{"formula": "Ta₆NbCo₆", "sg": "R-3m, No. 166", "xc": "r2SCAN meta-GGA", "sizes of spin moments (with spin-orbit coupling, Co) [μB]": 0.76, "net spin moment (with spin-orbit coupling) [μB per formula unit]": 1.37}
{"formula": "UPd₂Al₃", "sg": "P6/mmm, No. 191", "xc": "r2SCAN meta-GGA", "sizes of spin moments (with spin-orbit coupling, U) [μB]": 2.24}
{"formula": "FeNiPtCu", "sg": "I-4m2, No. 119", "xc": "r2SCAN meta-GGA", "sizes of spin moments (with spin-orbit coupling, Fe) [μB]": 3.28, "sizes of spin moments (with spin-orbit coupling, Ni) [μB]": 0.69, "sizes of spin moments (with spin-orbit coupling, Pt) [μB]": 0.32, "net spin moment (with spin-orbit coupling) [μB per formula unit]": 4.14}
{"formula": "La₃ScSn₂", "sg": "Immm, No. 71", "xc": "r2SCAN meta-GGA", "sizes of spin moments (with spin-orbit coupling, La) [μB]": 0.24, "sizes of spin moments (with spin-orbit coupling, Sc) [μB]": 0.44, "net spin moment (with spin-orbit coupling) [μB per formula unit]": 2.28}
{"formula": "Ag₃NpF₈", "sg": "I4/mmm, No. 139", "xc": "r2SCAN meta-GGA", "sizes of spin moments (with spin-orbit coupling, Ag) [μB]": 0.12, "sizes of spin moments (with spin-orbit coupling, Np) [μB]": 2.14, "net spin moment (with spin-orbit coupling) [μB per formula unit]": 1.92}
{"formula": "Mn₂Pd₃Au₃", "sg": "Immm, No. 71", "xc": "r2SCAN meta-GGA", "sizes of spin moments (with spin-orbit coupling, Mn) [μB]": 4.13, "net spin moment (with spin-orbit coupling) [μB per formula unit]": 8.66}
{"formula": "Tl₃Pu₂VSe₆", "sg": "C2/m, No. 12", "xc": "r2SCAN+rVV10", "sizes of spin moments (with spin-orbit coupling, Pu) [μB]": 4.46, "sizes of spin moments (with spin-orbit coupling, V) [μB]": 2.32, "net spin moment (with spin-orbit coupling) [μB per formula unit]": 11.71}
{"formula": "Ra2YIrO6", "sg": "Fm-3m", "xc": "r2SCAN meta-GGA", "sizes of spin moments (with spin-orbit coupling, Ir) [μB]": 0.77, "net spin moment (with spin-orbit coupling) [μB per formula unit]": 1.82}
{"formula": "NaCu2AmF8", "sg": "I422", "xc": "r2SCAN meta-GGA", "sizes of spin moments (with spin-orbit coupling, Cu) [μB]": 0.72, "sizes of spin moments (with spin-orbit coupling, Am) [μB]": 5.20, "net spin moment (with spin-orbit coupling) [μB per formula unit]": 3.85}
{"formula": "TlBaUSe₄", "sg": "I4mm, No. 107", "xc": "r2SCAN+rVV10", "sizes of spin moments (with spin-orbit coupling, U) [μB]": 1.16}
{"formula": "PbCrPaO₆", "sg": "P312, No. 149", "xc": "r2SCAN meta-GGA", "sizes of spin moments (with spin-orbit coupling, Cr) [μB]": 2.39}
{"formula": "Ba₂NpRuO₆", "sg": "Fm-3m, No. 225", "xc": "r2SCAN+U", "sizes of spin moments (with spin-orbit coupling, Np) [μB]": 2.27, "sizes of spin moments (with spin-orbit coupling, Ru) [μB]": 1.04, "net spin moment (with spin-orbit coupling) [μB per formula unit]": 0.87}
{"formula": "AgHgCl₄", "sg": "P2₁/c, No. 14", "xc": "r2SCAN+rVV10", "sizes of spin moments (with spin-orbit coupling, Ag) [μB]": 0.37}
{"formula": "HfZrFeGe₂", "sg": "C2/m, No. 12", "xc": "r2SCAN meta-GGA", "sizes of spin moments (with spin-orbit coupling, Fe) [μB]": 2.10}
{"formula": "Fe₃Rh₂Ir₄", "sg": "C2/m, No. 12", "xc": "r2SCAN meta-GGA", "sizes of spin moments (with spin-orbit coupling, Fe) [μB]": 3.13}
{"formula": "SrEu(OH)₂I₂", "sg": "Cm, No. 8", "xc": "r2SCAN meta-GGA", "sizes of spin moments (with spin-orbit coupling, Eu) [μB]": 6.71, "net spin moment (with spin-orbit coupling) [μB per formula unit]": 6.98}
{"formula": "LiYbSe₂", "sg": "P6₃/mmc, No. 194", "xc": "r2SCAN meta-GGA", "sizes of spin moments (with spin-orbit coupling, Yb) [μB]": 0.56}
{"formula": "Ba₃Sc₂NpO₉", "sg": "P-3m1, No. 164", "xc": "r2SCAN+U", "sizes of spin moments (with spin-orbit coupling, Np) [μB]": 0.96, "net spin moment (with spin-orbit coupling) [μB per formula unit]": 0.95}
{"formula": "PuSeF", "sg": "P2₁/m, No. 11", "xc": "r2SCAN meta-GGA", "sizes of spin moments (with spin-orbit coupling, Pu) [μB]": 4.33}
{"formula": "Gd4GaSbS9", "sg": "Aea2", "xc": "r2SCAN meta-GGA", "sizes of spin moments (with spin-orbit coupling, Gd) [μB]": 6.94}
{"formula": "RbMnOsO₆", "sg": "P312, No. 149", "xc": "r2SCAN meta-GGA", "sizes of spin moments (with spin-orbit coupling, Mn) [μB]": 2.42, "sizes of spin moments (with spin-orbit coupling, Os) [μB]": 0.40}
{"formula": "EuGa₂Sb₂O₇", "sg": "R32, No. 155", "xc": "r2SCAN meta-GGA", "sizes of spin moments (with spin-orbit coupling, Eu) [μB]": 6.67, "net spin moment (with spin-orbit coupling) [μB per formula unit]": 6.89}
{"formula": "Sc3PuS4", "sg": "R-3m", "xc": "r2SCAN meta-GGA", "sizes of spin moments (with spin-orbit coupling, Pu) [μB]": 4.76, "net spin moment (with spin-orbit coupling) [μB per formula unit]": 5.25}
{"formula": "TlSrMnI₅", "sg": "C2/c, No. 15", "xc": "r2SCAN+U+rVV10", "sizes of spin moments (with spin-orbit coupling, Mn) [μB]": 4.52}
{"formula": "Ta₃MoMn₈", "sg": "P3m1, No. 156", "xc": "r2SCAN meta-GGA", "sizes of spin moments (with spin-orbit coupling, Mo) [μB]": 0.20}
{"formula": "CaEuAu2Sb2", "sg": "P3m1", "xc": "r2SCAN+rVV10", "sizes of spin moments (with spin-orbit coupling, Eu) [μB]": 6.84, "net spin moment (with spin-orbit coupling) [μB per formula unit]": 6.97}
{"formula": "Na₂CePaTe₄", "sg": "P2/m, No. 10", "xc": "r2SCAN+rVV10", "sizes of spin moments (with spin-orbit coupling, Ce) [μB]": 1.14, "sizes of spin moments (with spin-orbit coupling, Pa) [μB]": 1.35, "net spin moment (with spin-orbit coupling) [μB per formula unit]": 2.91}
{"formula": "TlAg₂VCl₆", "sg": "P1, No. 1", "xc": "r2SCAN+U+rVV10", "sizes of spin moments (with spin-orbit coupling, V) [μB]": 1.77, "net spin moment (with spin-orbit coupling) [μB per formula unit]": 2.00}
{"formula": "CuCoMnTe₃", "sg": "P2₁/m, No. 11", "xc": "r2SCAN+rVV10", "sizes of spin moments (with spin-orbit coupling, Co) [μB]": 1.87, "sizes of spin moments (with spin-orbit coupling, Mn) [μB]": 3.91, "net spin moment (with spin-orbit coupling) [μB per formula unit]": 1.71}
{"formula": "Ba2AlCrTe5", "sg": "Cmc21", "xc": "r2SCAN+rVV10", "sizes of spin moments (with spin-orbit coupling, Cr) [μB]": 3.29}
{"formula": "CdPtPuO₆", "sg": "P-31c, No. 163", "xc": "r2SCAN meta-GGA", "sizes of spin moments (with spin-orbit coupling, Pu) [μB]": 1.98}
{"formula": "Chevrel-phase PuMo₆Se₈", "sg": "R-3, No. 148", "xc": "r2SCAN meta-GGA", "sizes of spin moments (with spin-orbit coupling, Pu) [μB]": 4.73}